NiAl (#221), C at a vacancy trap on the Ni sublattice, 1 Ni and 4 Al around the carbon atom by r2SCAN → net Bader charge of carbon -2.41 e, QTAIM atomic basin volume of C 15.5 Å3